Formula; Symmetry; Functional; Result
Zr5ZnSn3 intermetallic; P63/mcm; r2SCAN meta-GGA; "number of 5p electrons per tin atom in filled states 3.0; occupied Sn 5p band center relative to the Fermi level -2.53 eV"
CuV2S4; F-43m; r2SCAN meta-GGA; "number of 3d electrons per copper atom in filled states 9.6; centre of gravity of the occupied Cu 3d states with respect to the top of the valence band -2.52 eV; number of 3d electrons per vanadium atom in filled states 3.7; centre of gravity of the occupied V 3d states with respect to the top of the valence band -2.52 eV; number of 3p electrons per sulfur atom in filled states 4.7; centre of gravity of the occupied S 3p states with respect to the top of the valence band -3.84 eV"
C4H16Fe3N4Se4; C2/c; r²SCAN+rVV10; "number of 2p electrons per nitrogen atom in filled states 4.0; centre of gravity of the occupied N 2p states with respect to the top of the valence band -6.94 eV; number of 1s electrons per hydrogen atom in filled states 0.5; centre of gravity of the occupied H 1s states with respect to the top of the valence band -7.26 eV; number of 3d electrons per iron atom in filled states 6.3; centre of gravity of the occupied Fe 3d states with respect to the top of the valence band -3.79 eV"
CaGaTeO5; C2/c; r2SCAN meta-GGA; "number of 4s electrons per gallium atom in filled states 0.5; occupied Ga 4s band center relative to the Fermi level -7.94 eV; number of 4p electrons per gallium atom in filled states 0.8; occupied Ga 4p band center relative to the Fermi level -5.81 eV; number of 5s electrons per tellurium atom in filled states 1.2; occupied Te 5s band center relative to the Fermi level -9.93 eV"